First-principles data

Ga2IrMgSr2 (Ibam); r2SCAN; unscreened Drude plasma frequency ħω_p: 2.54 eV; unscreened plasma energy (minimum over polarisation directions): 2.37 eV; lowest plasmon energy: 11.56 eV; plasmonic figure of merit −ε′/ε″ at 633 nm: 0.00; absorptance averaged over the solar spectrum in the opaque limit: 48 %; luminous transmittance T_lum for a 10 nm thin film: 31 %
TmOsB4 (Pbam); r2SCAN; unscreened Drude plasma frequency ħω_p: 3.00 eV; unscreened plasma energy (minimum over polarisation directions): 2.71 eV; lowest plasmon energy: 22.11 eV; absorptance averaged over the solar spectrum in the opaque limit: 55 %; luminous transmittance T_lum for a 10 nm thin film: 35 %; bandwidth of hyperbolic dispersion: 0.00 eV
RhScGe (Pnma); r2SCAN; unscreened Drude plasma frequency ħω_p: 2.64 eV; unscreened plasma energy (minimum over polarisation directions): 2.17 eV; lowest plasmon energy: 17.46 eV; absorptance averaged over the solar spectrum in the opaque limit: 49 %; luminous transmittance T_lum for a 10 nm thin film: 24 %; bandwidth of hyperbolic dispersion: 0.00 eV
MgHf2ZrIr4 (R-3m); r2SCAN; unscreened Drude plasma frequency ħω_p: 4.87 eV; unscreened plasma energy (minimum over polarisation directions): 4.69 eV; lowest plasmon energy: 14.89 eV; absorptance averaged over the solar spectrum in the opaque limit: 47 %; luminous transmittance T_lum for a 10 nm thin film: 38 %; bandwidth of hyperbolic dispersion: 0.00 eV